First-principles data

Task: estimate the r2SCAN molecular dynamics result for one impact of a neutral 50 eV Ar atom on Si(111) fully capped with H on top Si sites, 5.2 nm⁻² of which have been exchanged for Cl (projectile launched perpendicular to the surface, aimed to miss chlorine at height 2.0 Å by 1.16 Å and silicon at depth 0.1 Å by 1.16 Å, 0 K substrate, negative depths lie above the highest host atom) (remark: the slab is thin for this impact; one trajectory, not a mean).
Answer: depth of the projectile (at 0.8 fs) -5.49 Å, depth of the projectile (at 5 fs) -4.84 Å, depth of the projectile (at 9.2 fs) -4.19 Å, depth of the projectile (at 13.5 fs) -3.55 Å, depth of the projectile (at 18.1 fs) -2.91 Å and depth of the projectile (at 19.1 fs) -2.78 Å

Q: What does r2SCAN molecular dynamics give for one impact of a neutral 8 eV He atom on clean W(100) (θ = 0° from the surface normal, impact parameter b = 1.87 Å (W, top layer) and 0.60 Å (W, depth 1.5 Å), T_slab = 0 K, depth = 0 at the topmost host atom, negative above) (remark: one trajectory, not a mean)?
A: The depth of the projectile (at 21.7 fs) is 0.38 Å, the depth of the projectile (at 27.3 fs) is 0.32 Å, the depth of the projectile (at 37.7 fs) is -0.44 Å, the depth of the projectile (at 45.8 fs) is -1.54 Å, the depth of the projectile (at 49.5 fs) is -2.12 Å and the depth of the projectile (at 56.5 fs) is -3.29 Å.